First-principles data

trigonal MgZn$_2$S$_2$Se (space group P3m1) | PET-MAD-S 1.6 (machine-learned potential) | shear modulus (Hill average): 27.11 GPa | Young's modulus (Hill average): 71.28 GPa | elastic constant C11: 108.5 GPa | elastic constant C12: 44.79 GPa | elastic constant C13: 38.30 GPa | elastic constant C33: 117.2 GPa
orthorhombic AuGa$_8$Sb (space group C222) | DFT-PBE | volume: 20.6 Å³ per atom
monoclinic NbWV$_2$O$_8$ (space group P2/m) | DFT-PBE | volume: 11.0 Å³ per atom
rhombohedral LuNi$_3$Si$_7$ (space group R$\bar{3}$c) | DFT-PBE | formation energy: -0.39 eV per atom
tetragonal LuAlN$_2$ (space group P4/mmm) | DFT-PBEsol | elastic constant C33: 419.1 GPa | elastic constant C44: 172.4 GPa
trigonal WReSe$_2$Te$_2$ (space group P3m1) | PBE+D3(BJ) | density of states within about 0.2 eV of the Fermi level: 0.521 states/eV per atom
Mg3ZnO4 (space group R-3m), -3% biaxial strain in the (0001) plane | SevenNet-0+D3(BJ) (machine-learned potential) | energy relative to the unstrained cell: 19.15 meV/atom | mean in-plane stress, positive in tension: -11.61 GPa
tetragonal Th$_2$BiPTe$_2$ (space group P$\bar{4}$m2) | DFT-r2SCAN | density: 9.171 g/cm³ | mean distance to the nearest neighbour: 3.180 Å | lattice constant a: 4.367 Å | lattice constant c: 9.107 Å | mean distance from the Bi site to its 8 nearest neighbours: 3.138 Å
In2GaAlS6 (space group P-6m2), at 1 GPa | DFT-PBEsol | lowest optical phonon at the zone centre (negative if imaginary): -122.3 cm⁻¹
monoclinic Ba$_2$CaV$_3$O$_9$ (space group C2/m) | DFT-r2SCAN | largest spin moment on one atom: 1.070 μB
orthorhombic IrPdNiSi$_6$ (space group Imm2) | DFT-r2SCAN | density of states within about 0.2 eV of the Fermi level: 0.163 states/eV per atom
orthorhombic Fe$_3$Pt$_4$Ni$_5$ (space group Amm2), +3% biaxial strain in the (010) plane | DFT-PBEsol | net magnetic moment: 1.18 μB per atom
tetragonal ScLi$_2$ (space group I4/mmm) | WC | density of states within about 0.2 eV of the Fermi level: 0.928 states/eV per atom | mean Fermi velocity: 2.644 10⁵ m/s
Ga$_4$N$_3$Cl$_3$, two-dimensional (2D) nanosheet, -1% uniaxial strain along a shortest lattice vector | PBE+D3(BJ) (remark: doubtful) | electron affinity: 4.06 eV
2H-WSe2 (space group P63/mmc), at 6 GPa | PW91 | computed smallest direct gap: 1.475 eV [expt.: WSe2 (2H, P63/mmc) at ambient pressure: smallest direct gap 1.78 eV (single crystal, 117 K, A exciton series limit, n = 2 to 5, thickness above 200 nm, exciton absorption series)]
Ca2CdCrO5 (space group Cc) | PBE+U | formation energy: -2.36 eV per atom
orthorhombic Ca$_3$Zn$_4$P$_4$ (space group Immm), on the lattice of Ca3Zn4As4 | revPBE | density of states within about 0.4 eV of the Fermi level: 0.178 states/eV per atom
hexagonal SiC (space group P$\bar{6}$m2) | rev-vdW-DF2 | density of states within about 0.2 eV of the Fermi level: 0.288 states/eV per atom | mean Fermi velocity: 10.65 10⁵ m/s | energy relative to the P63mc structure: 1320 meV/atom
cubic PbTiO$_3$ | GW (G0W0@PBE) | computed smallest direct gap: 3.077 eV
tetragonal La$_2$RuAlO$_6$ (space group I4/m), +0.5% biaxial strain in the (001) plane | DFT (LDA) | density of states within about 0.2 eV of the Fermi level: 0.466 states/eV per atom | spin polarisation near the Fermi level: -67.64 % | largest spin moment on one atom: 0.682 μB
tetragonal Pb$_2$ZrRuO$_6$ (space group I4mm) | WC | density of states within about 0.2 eV of the Fermi level: 0.316 states/eV per atom | spin polarisation near the Fermi level: -68.69 % | largest spin moment on one atom: 1.228 μB
Cd4TeSeS2 (space group Cm, No. 8) | DFT-r2SCAN | hole mass (harmonic mean over directions): 0.322 m_e
tetragonal PbCd$_2$F$_6$ (space group I4/mmm), +3% biaxial strain in the (001) plane | DFT-PBE | lattice constant a: 4.081 Å | lattice constant c: 16.78 Å | density: 6.490 g/cm³ | mean distance to the nearest neighbour: 2.448 Å | shortest distance from Pb to its first shell of neighbours: 2.556 Å | longest distance from Pb to its first shell of neighbours: 2.556 Å
orthorhombic Ni$_3$Ag$_3$Al$_2$ (space group Pmm2), +1% biaxial strain in the (001) plane | DFT (LDA) | volume: 13.3 Å³ per atom
monoclinic Al$_4$SeS$_3$ (space group Pm) | PBE+SOC (remark: doubtful: it includes the strain energy of another functional's geometry) | formation energy: -0.81 eV per atom
Al2AsSb (space group R3m), +0.8% biaxial strain in the (10-10) plane | DFT-PBEsol (remark: without LO-TO splitting) | highest zone-center phonon frequency: 350 cm⁻¹
monoclinic CdMnSe$_2$ (space group Pm), +1% biaxial strain in the (100) plane | DFT (LDA) (remark: doubtful) | hole mass (harmonic mean over directions): 0.375 m_e
alumotantite (AlTaO$_4$) | DFT-PBE | formation energy: -2.93 eV per atom
rhombohedral Cr$_3$MnSi$_4$ (space group R3), -0.8% biaxial strain in the (0001) plane | DFT (LDA) | density of states within about 0.2 eV of the Fermi level: 1.075 states/eV per atom | spin polarisation near the Fermi level: 3.74 % | energy relative to the unstrained cell: 2.400 meV/atom | mean in-plane stress, positive in tension: -3.791 GPa
MnP-type FeP (space group Pnma), +1% biaxial strain in the (010) plane | vdW-DF-C09 | net magnetic moment: 0.00 μB per atom
hexagonal Li$_2$Fe$_3$TeO$_8$ (space group P6$_3$mc) | DFT-PBE | volume: 10.8 Å³ per atom
cubic InN | DFT-PBE | transverse speed of sound in a polycrystal: 2.805 km/s | elastic Debye temperature: 369.9 K [expt.: InN (wurtzite, P63mc): Debye temperature 660 K (calorimetric, calorimetry)]